Simulation summary

formula	symmetry	case	theory	remark	result
Ni<sub>2</sub>TaTiSi<sub>2</sub>(010)	Amm2, No. 38	3.9 Å film	LDA	-	density of states within about 0.2 eV of the Fermi level 1.143 states/eV per atom
Al<sub>12</sub>Ni(001)	Im-3, No. 204	7.5 Å film	HSE06	doubtful	density of states within about 0.2 eV of the Fermi level 0.303 states/eV per atom
Zn<sub>4</sub>Rh<sub>2</sub>Y(100)	P4<sub>2</sub>/mnm, No. 136	3.7 Å film	optB88-vdW	-	density of states within about 0.2 eV of the Fermi level 0.390 states/eV per atom
Au<sub>6</sub>SrSi	R-3m, No. 166	-	r²SCAN+rVV10	-	density of states within about 0.2 eV of the Fermi level 0.329 states/eV per atom
PdTi<sub>4</sub>(001)	I4/mmm, No. 139	8.5 Å film	r²SCAN+SOC	-	density of states within about 0.2 eV of the Fermi level 1.120 states/eV per atom
RuSrSi<sub>2</sub>	-	(010)-cut slab, about 8 Å thick (on the ordered crystal's own axes), with Fe for the outermost Ru	r2SCAN	-	density of states within about 0.2 eV of the Fermi level 0.394 states/eV per atom; spin polarisation near the Fermi level 1.77 %; largest spin moment on one atom 2.309 μB
Pt2ZnGe2	P-3m1	(10-10) surface, 11.2 Å film	LDA	doubtful	density of states within about 0.2 eV of the Fermi level 0.380 states/eV per atom
CrV<sub>5</sub>(100)	Cmmm, No. 65	4.1 Å film	LDA	-	density of states within about 0.2 eV of the Fermi level 1.573 states/eV per atom
Zn<sub>3</sub>Ca<sub>2</sub>Ge(110)	Pmc2<sub>1</sub>, No. 26	7.6 Å film	r2SCAN	-	density of states within about 0.2 eV of the Fermi level 0.568 states/eV per atom
Al<sub>2</sub>Ta<sub>3</sub>(100)	P4/mbm, No. 127	13.8 Å film	LDA	-	density of states within about 0.2 eV of the Fermi level 0.619 states/eV per atom
SnPd<sub>2</sub>Y	Fm-3m, No. 225	-	WC	-	density of states within about 0.2 eV of the Fermi level 0.507 states/eV per atom; mean Fermi velocity 5.124 10⁵ m/s
BiAuSr(11-20)	P-6m2, No. 187	9.5 Å film	PBEsol	-	density of states within about 0.2 eV of the Fermi level 0.423 states/eV per atom
AuPt<sub>2</sub>Ca<sub>3</sub>(100)	Cmmm, No. 65	9.8 Å film	r2SCAN	-	density of states within about 0.2 eV of the Fermi level 0.307 states/eV per atom
Sn<sub>4</sub>Ir	Ccce, No. 68	-	HISS	doubtful	density of states within about 0.2 eV of the Fermi level 0.302 states/eV per atom
Sc<sub>3</sub>O(11-20)	P6<sub>3</sub>22, No. 182	8.4 Å film	HSE12s	-	density of states within about 0.2 eV of the Fermi level 0.810 states/eV per atom
Co3Pt4Ni2	C2/m	(100) surface, 7.8 Å film	r2SCAN	-	density of states within about 0.2 eV of the Fermi level 0.832 states/eV per atom; spin polarisation near the Fermi level -56.40 %; largest spin moment on one atom 2.202 μB
Al<sub>4</sub>FeMn	P4/mmm, No. 123	-	HSE06	doubtful: the run may have ended in a false, metastable or unconverged electronic or spin state	density of states within about 0.2 eV of the Fermi level 0.060 states/eV per atom; spin polarisation near the Fermi level -99.63 %; largest spin moment on one atom 1.515 μB
Cu<sub>3</sub>PtCo<sub>3</sub>(11-20)	R3m, No. 160	6.4 Å film	AM05	-	density of states within about 0.2 eV of the Fermi level 1.085 states/eV per atom; spin polarisation near the Fermi level -66.04 %; largest spin moment on one atom 1.946 μB
ZnNiPdSr(11-20)	R3m, No. 160	4.3 Å film	N12	-	density of states within about 0.2 eV of the Fermi level 0.601 states/eV per atom
Zn<sub>2</sub>Pd<sub>5</sub>Mg	I4/mmm, No. 139	-	vdW-DF-C09	-	density of states within about 0.2 eV of the Fermi level 0.211 states/eV per atom
Au<sub>2</sub>ScY<sub>2</sub>(101)	P4/mbm, No. 127	11.8 Å film	N12	-	density of states within about 0.2 eV of the Fermi level 1.388 states/eV per atom
Co<sub>3</sub>U<sub>2</sub>Si(10-10)	P6<sub>3</sub>/mmc, No. 194	4.4 Å film	PBEsol	doubtful	density of states within about 0.2 eV of the Fermi level 1.823 states/eV per atom; spin polarisation near the Fermi level 43.39 %; largest spin moment on one atom 1.680 μB
Ni<sub>2</sub>Co(001)	I4<sub>1</sub>/amd, No. 141	15.5 Å film	PBEsol	-	density of states within about 0.2 eV of the Fermi level 1.377 states/eV per atom; spin polarisation near the Fermi level -74.54 %; largest spin moment on one atom 1.961 μB
RhMnTiGe	-	(110)-cut slab, about 13 Å thick, with Si for the outermost Ge	r2SCAN	doubtful	density of states within about 0.2 eV of the Fermi level 0.290 states/eV per atom; spin polarisation near the Fermi level -17.63 %; largest spin moment on one atom 3.437 μB
InAuHf(001)	Cmcm, No. 63	5.1 Å film	PBEsol	-	density of states within about 0.2 eV of the Fermi level 0.785 states/eV per atom
Pd<sub>3</sub>NbMg<sub>2</sub>	P4/mmm, No. 123	-	PBEsol	-	density of states within about 0.2 eV of the Fermi level 0.417 states/eV per atom; shear modulus (Hill average) 59.50 GPa; Young's modulus (Hill average) 155.1 GPa; elastic constant C11 223.1 GPa; elastic constant C12 71.37 GPa; elastic constant C13 110.1 GPa
SnTa<sub>2</sub>HfSe<sub>8</sub>	P2/m, No. 10	nanosheet, 2 layers	rVV10	-	density of states within about 0.2 eV of the Fermi level 0.206 states/eV per atom
CuAuPt<sub>2</sub>(10-10)	R-3m, No. 166	8.0 Å film	r2SCAN	-	density of states within about 0.2 eV of the Fermi level 0.737 states/eV per atom
IrB(100)	Cmcm, No. 63	6.0 Å film	PBEsol	-	density of states within about 0.2 eV of the Fermi level 0.441 states/eV per atom
NbFeIrAl	F-43m	(110) surface, 6.4 Å film	optPBE-vdW	doubtful	density of states within about 0.2 eV of the Fermi level 0.759 states/eV per atom; spin polarisation near the Fermi level -14.52 %; largest spin moment on one atom 2.019 μB
NiRh<sub>2</sub>Ge	Fm-3m, No. 225	-	PBEsol	-	density of states within about 0.2 eV of the Fermi level 1.192 states/eV per atom; mean Fermi velocity 2.057 10⁵ m/s; spin polarisation near the Fermi level -56.96 %; shear modulus (Hill average) 43.18 GPa; Young's modulus (Hill average) 122.2 GPa; elastic constant C11 249.6 GPa
TiZr<sub>2</sub>Mg<sub>2</sub>(110)	I4/mmm, No. 139	8.5 Å film	PBEsol	-	density of states within about 0.2 eV of the Fermi level 1.160 states/eV per atom